r2SCAN meta-GGA predicts that the Mg_{Ga}–V_{Ga} complex in α-GaN (overall spin moment 1 μB when the defect charge is +1, 0 μB when it is 0) (remark: the spin is unsure; such values missed their lab check) has a PL band width W(0 K) for electron capture by the +1 state of 0.39 eV.

DD-r2SCAN predicts that the point defect Pd_{Al} in wurtzite AlN (P6_3mc, hexagonal) (overall spin moment 2 μB when the defect charge is +1, 3 μB when it is 0) (remark: such values missed their lab check) has a PL band width W(0 K) for electron capture by the +1 state of 0.49 eV and an emission linewidth at 0 K for hole capture by the 0 charge state of 0.45 eV.

HISS predicts that a vacancy of Ga next to interstitial H in beta-Ga2O3 (C2/m) (on the Ga site with 4 O neighbours at a mean 1.84 Å, net spin 2 μB at charge 0 and 1 μB at charge -1, in a metastable form at charge 0) (remark: one charge is never the lowest (negative U); the spin is unsure; such values missed their lab check) has a PL band width W(0 K) for electron capture by the 0 state of 0.65 eV.

HISS predicts that the point defect Tc_{Ti} in rutile (TiO2) (overall spin moment 3 μB when the defect charge is 0, 2 μB when it is -1) (remark: a lower electronic state was found; depends on the cell's size; the host also self-traps holes; such values missed their lab check) has an emission linewidth at 0 K for hole capture by the -1 charge state of 0.57 eV.

HISS predicts that the point defect Sc_{Si} in sinoite (Si2N2O) (overall spin moment 1 μB when the defect charge is 0, 0 μB when it is -1) (remark: such values missed their lab check) has a PL band width W(0 K) for electron capture by the 0 state of 0.66 eV.

HSE06 hybrid DFT predicts that the As_{Ge}–V_{Ge} complex in α-Ge (overall spin moment 1 μB when the defect charge is -2, 0 μB when it is -3) (remark: less sure for a partly filled level; such values missed their lab check) has a PL band width W(0 K) for electron capture by the -2 state of 0.07 eV and an emission linewidth at 0 K for hole capture by the -3 charge state of 0.05 eV.

HSE06 hybrid DFT predicts that Fe on Si's site in 4H-SiC (P63mc) (on the hexagonal site of Si, net spin 5 μB at charge -1 and 4 μB at charge -2) (remark: such values missed their lab check) has an emission linewidth at 0 K for hole capture by the -2 charge state of 0.38 eV.

r2SCAN meta-GGA gives Ge on La's site in hexagonal La2O3 (P-3m1) (net spin 1 μB at charge 0 and 0 μB at charge -1, in a metastable form at charge 0) (remark: one charge is never the lowest (negative U); the host also self-traps holes; such values missed their lab check) an emission linewidth at 0 K for hole capture by the -1 charge state of 0.46 eV.